Computed values

Calculations on a free-standing 0.21 nm thick (100) film of Mo2N in I41/amd (1 atomic layer, 300 K, current along [001]) with PBEsol on rescaled r2SCAN geometries (remark: not checked against measurements) yield a ballistic conductance per unit width of 2.67 G₀/nm, a ballistic conductance per unit cross-sectional area of 0.980 ×10¹⁵ S/m², a (G$_{bal}$/A)/(G$_{bal}$/A)_bulk of 1.10, a CRTA conductivity divided by the bulk value at identical τ of 1.05 and a fraction of the ballistic conductance carried by the more conductive spin channel of 50 %.